DFT results

Compound, Space group, Case, Theory, Remark, Result
the reaction AlH(CH3)2F* + RhF5* → Rh(CH3)F5* + AlH(CH3)F* on Al/Rh-terminated RhAl(110), -, -, harmonic transition-state theory on rev-vdW-DF2, "this method missed its lab check on barriers; a pose with a barely broken bond is lower; only an estimate, as no saddle converged", "log10 of the forward rate constant in s⁻¹ at 200 °C, per site at unit coverages 2.4; log10 of the forward rate constant in s⁻¹ at 300 °C, per site at unit coverages 3.9; log10 of the forward rate constant in s⁻¹ at 400 °C, per site at unit coverages 5.0"
"antipolar orthorhombic ZrO2 (Pbca) with 6.25 cat.% Y, 6.25 cat.% Sc and charge-compensating oxygen vacancies (3.12% of O sites)", -, "fully relaxed Zr28Y2Sc2O62 supercell, one special quasi-random structure", r2SCAN+rVV10, -, mean atomic charge of Y from Bader analysis 2.25 e; mean atomic charge of Zr from Bader analysis 2.68 e; mean atomic charge of Sc from Bader analysis 2.12 e; mean atomic charge of O from Bader analysis -1.35 e
polar orthorhombic (Pca21) ZrO2 with Ca on 3.12% of the cation sites and compensating vacancies on 1.56% of the O sites, -, "(111) film at -3% biaxial strain, one quasi-random Zr31CaO63 cell", r²SCAN, not checked against measurements, lattice parameter a 5.220 Å; b-axis lattice constant 5.030 Å; cell length c 5.075 Å
Nb(CH3O)2* + H* → Nb(CH3O)* + CH3OH* on Si-terminated NbSi2(10-12), -, -, rev-vdW-DF2, this method puts whole depositions too far uphill, reaction energy for separately adsorbed reactants and products 0.98 eV
gaseous tris(ethylcyclopentadienyl)yttrium (Y(EtCp)3), -, "C atom (bonded to 3 C and Y; one of 3 alike), isolated molecule", r2SCAN+rVV10, -, shortest C–C bond length 1.41 Å; longest C-C bond distance 1.50 Å; interatomic distance between bonded C and Y atoms 2.71 Å
alpha-Al2O3, -, "Y-for-Al substitution (YAl), energetically preferred configuration in each charge state", HSE06, not checked against measurements, "formation energy relative to the unstrained crystal at -1.5% hydrostatic volume strain, defect charge 0 319 meV; formation energy relative to the unstrained crystal at +1.5% hydrostatic volume strain, defect charge 0 -312 meV; change in defect formation energy at -2% biaxial strain in the (001) plane for charge state 0 878 meV; change in defect formation energy at +2% biaxial strain in the (001) plane for charge state 0 -829 meV; strain-induced shift in formation energy for the lowest-energy defect orientation, uniaxial stress along [100], -1% strain, q = 0 149 meV; strain-induced shift in formation energy for the lowest-energy defect orientation, uniaxial stress along [100], +1% strain, q = 0 -150 meV"
GaEt3 adsorbed on bare C54-TiSi2(001), -, "coverage 0.64 per nm², reacted: split into GaC4H10 (on Si and Ti) and C2H5 (on Si and Ti), 1 Ga-C bond opened", r2SCAN+rVV10, "not checked against measurements; the thin slab distorts; the surface is metastable, as it has a lower form; other products may be lower", "adsorption energy with surface reaction, referenced to the gas-phase molecule (exothermic negative) -2.68 eV"
zinc-blende InP, F-43m, "Ni on In's site, with the pure elements as reservoirs", r2SCAN+rVV10 with HSE06 band edges, not checked against measurements, formation energy for EF in the middle of the band gap 1.66 eV; ground-state defect charge for EF − EV = Eg/2 -1 e
AlH2Cl adsorbed on Al/Sc-terminated Al3Sc(111), -, -, optB88-vdW//rev-vdW-DF2, "the same calculation in rev-vdW-DF2 missed its lab check; some starts fell apart, so it may be short-lived", Ead (negative = bound) -1.71 eV; formation energy E_f with respect to solid aluminum and gaseous HCl and H2 -2.10 eV
gaseous Ti(CF3)(OMe)3, -, name: trimethoxo(trifluoromethyl)titanium, binary-encounter-Bethe (BEB) theory on Hartree-Fock orbitals with an ωB97M-V threshold, not checked against measurements; Hartree-Fock's electronic state may differ from DFT's, maximum total ionisation cross section by electron impact 19.3 Å²; electron impact energy at maximum σ_ion 98 eV
AlClI* on Al/Co-terminated CoAl(110), -, -, rev-vdW-DF2, "a bond is so stretched that an adsorbate may be little more than its pieces; some starts fell apart, so it may be short-lived", total net Bader charge summed over the adsorbate atoms 0.41 e; work function change upon adsorption at one adsorbate per 0.91 nm² 0.09 eV; top harmonic vibrational frequency of the adsorbed species 560 cm⁻¹
nitrogen-on-oxygen substitutional defect in amorphous indium-gallium-zinc oxide (In:Ga:Zn molar ratio of 5:1:3), -, "threefold O site in the pristine host, with Ga at 1.79 Å, Zn at 1.88 Å and In at 2.10 Å", r²SCAN, "a learned potential made the glass; not checked against measurements, and a related check on crystals missed; the RPA puts such levels lower in energy; one site in one model", (+/-) thermodynamic transition level below the conduction band edge -0.17 eV